* monoanion [Sc(C2O4)2(H2O)3]⁻ in water solution, pentagonal bipyramidal, singlet, ligand bound by 4 carboxyl O; ligand, in any protonation state: oxalate: ωB97M-V/SMD//B3LYP-D4 with no outer waters highest occupied orbital eigenvalue εH -9.804 eV, LUMO eigenvalue (state may have diffuse character) 0.604 eV, implicit solvation energy -464.4 kJ mol⁻¹, dipole moment relative to the centre of mass 23.47 D
* aqueous [Hf(C2H4NO2)(C2H5NO2)(OH)(H2O)3]²⁺, pentagonal bipyramidal, singlet, ligand bound by 1 amine N and 2 carboxyl O, protonated at amine N; ligand, in any protonation state: glycinate: ωB97M-V/SMD//B3LYP-D4 with no outer waters highest occupied orbital eigenvalue εH -10.527 eV, LUMO eigenvalue (state may have diffuse character) 0.457 eV, implicit solvation energy -984.9 kJ mol⁻¹, dipole moment relative to the centre of mass 28.58 D
* aqueous-phase [Zr(C2H3O2)2(H2O)4]2+, dodecahedral, singlet, ligand bound by 4 carboxyl O; ligand, in any protonation state: acetate: ωB97M-V/SMD//B3LYP-D4 with no outer waters highest occupied orbital eigenvalue εH -11.549 eV, LUMO eigenvalue (state may have diffuse character) 0.247 eV, implicit solvation energy -883.4 kJ mol⁻¹, dipole moment relative to the centre of mass 13.11 D
* aqueous [Sn(H3SiO4)2(H2O)2], seesaw, singlet, ligand bound by 2 O, protonated at O ×6; ligand, in any protonation state: silicate: ωB97M-V/SMD//B3LYP-D4 with no outer waters highest occupied orbital eigenvalue εH -9.533 eV, LUMO eigenvalue (state may have diffuse character) 0.609 eV, implicit solvation energy -206.3 kJ mol⁻¹, molecular dipole moment 16.74 D
* [Cu(NH3)3(H2O)3]³⁺ in aqueous solution, octahedral, singlet: ωB97M-V/SMD//B3LYP-D4 with no outer waters highest occupied orbital eigenvalue εH -11.825 eV, LUMO eigenvalue (state may have diffuse character) -3.439 eV, implicit solvation energy -1915.4 kJ mol⁻¹, dipole moment relative to the centre of mass 1.77 D
* monoanion [Hf(C2O4)2(OH)(H2O)2]⁻ in water solution, pentagonal bipyramidal, singlet, ligand bound by 4 carboxyl O; ligand, in any protonation state: oxalate: ωB97M-V/SMD//B3LYP-D4 with no outer waters highest occupied orbital eigenvalue εH -9.947 eV, LUMO eigenvalue (state may have diffuse character) 0.703 eV, implicit solvation energy -389.7 kJ mol⁻¹, dipole moment relative to the centre of mass 17.50 D
* [NiI2(H2O)4] in water, octahedral, triplet: ωB97M-V/SMD//B3LYP-D4 with no outer waters highest occupied orbital eigenvalue εH -8.664 eV, LUMO eigenvalue (state may have diffuse character) 0.037 eV, implicit solvation energy -111.9 kJ mol⁻¹, molecular dipole moment 0.05 D
* aqueous [Hf(H3SiO4)(OH)2(H2O)3]⁺, distorted octahedral, singlet, ligand bound by 1 O, protonated at O ×3; ligand, in any protonation state: silicate: ωB97M-V/SMD//B3LYP-D4 with no outer waters highest occupied orbital eigenvalue εH -11.054 eV, LUMO eigenvalue (state may have diffuse character) 0.381 eV, implicit solvation energy -444.7 kJ mol⁻¹, dipole moment relative to the centre of mass 19.41 D
* [WF3(OH)3]²⁻(aq), octahedral, triplet: ωB97M-V/SMD//B3LYP-D4 with no outer waters highest occupied orbital eigenvalue εH -6.475 eV, LUMO eigenvalue (state may have diffuse character) 0.995 eV, implicit solvation energy -888.5 kJ mol⁻¹, dipole moment relative to the centre of mass 2.86 D